DFT results

Q: What does PET-OMat-S (machine-learned potential) give for a (100) slab of orthorhombic Cd1 Mn1 Te2 (#31) (4.6 Å thick layer) (remark: not the ground state)?
A: The specific surface energy is 0.21 J m⁻².

Task: estimate the RPBE result for a (11-20) slab of rhombohedral Cu1 Ta1 (#166) (9.7 Å thick layer) (remark: doubtful: it includes the strain energy of another functional's geometry).
Answer: specific surface energy 1.70 J m⁻²

As measured, SiO2 (quartz, P3121) has a mean surface energy of 0.78 J/m² (powder).
Q: What does DFT (PBEsol) give for a (0001) slab of quartz (SiO2) (#152) (9.2 Å thick layer) (remark: doubtful: it includes the strain energy of another functional's geometry)?
A: The specific surface energy is 2.36 J m⁻².

Task: estimate the PET-OMat-S (machine-learned potential) result for a (100) slab of orthorhombic Cd1 Hg4 S5 (#44) (6.2 Å thick layer).
Answer: specific surface energy 0.23 J m⁻²

Task: estimate the SevenNet-0 (machine-learned potential) result for the (11-20) surface of CaZrSb2 (R-3m) (6.3 Å film).
Answer: specific surface energy 0.76 J m⁻²

Q: What does DFT (PBEsol) give for the (11-20) surface of CdHgS2 (R3m) (4.1 Å film)?
A: The specific surface energy is 0.28 J m⁻².

Q: What does MACE-MPA-0 (machine-learned potential) give for a (10-10) slab of hexagonal Nb1 Re1 Si1 (#189) (11.9 Å thick layer)?
A: The specific surface energy is 2.61 J m⁻².

Task: estimate the DFT (PBE) result for a (100) slab of tetragonal As2 Bi3 Ga1 In4 (#119) (6.9 Å thick layer).
Answer: specific surface energy 0.31 J m⁻²